First-principles data

r²SCAN gives a random solid solution of (Y0.9Sc0.1)2Si2O7 (space group C2/m) a mean nearest-neighbour Y–O distance of 2.27 Å and a mean nearest-neighbour Sc–O distance of 2.15 Å.